Calculations on SnPtTa4S12 (space group P-1) with PET-MAD-S 1.6 (machine-learned potential) (remark: doubtful: it includes the strain energy of another functional's geometry) yield an excess enthalpy over a mechanical mixture of C2/m PtTa2S6 and C2/m SnTa2S6 of 29.51 meV per atom.